Simulation summary

According to PBEsol, YSeF (#194) has a formation enthalpy of -2.87 eV per atom.
At the HSE06 level, Ga₄NiPt₂Y (#166) shows an average DOS within approximately ±0.2 eV of the Fermi level of 0.315 states/eV per atom.
At the LAK level, Ge₅Si₂ (#160) shows a hole effective mass (harmonic mean over directions) of 0.135 m_0.
According to SevenNet-0 (machine-learned potential), CoFeB₂ (#38) has an atomic volume of 7.9 A^3/atom.
At the r²SCAN level, Ni₄RuCo₃Si₄ (#6) shows a cell length a of 5.118 Å, a b of 3.694 Å, a c-axis length of 7.016 Å, a crystal density of 7.824 g/cc and an average nearest-neighbor distance of 2.294 Å.
According to SevenNet-0 (machine-learned potential), Ti6ZnBi2 (P-62m) has an atomic volume of 19.0 A^3/atom.
According to rVV10, MoMnS₄Cl (#129) (remark: without LO-TO splitting) has a top zone-centre optical mode of 447 cm^-1.
According to r2SCAN+rVV10, B11 TiAu (P4/nmm) (+1.5% biaxial strain in the (110) plane) has a R(589 nm) of 58.14 %, a refractive index at 589 nm of 3.340, an extinction coefficient k at 589 nm of 3.616, a refractive index at 193 nm of 1.360 and an extinction coefficient k at 193 nm of 2.244.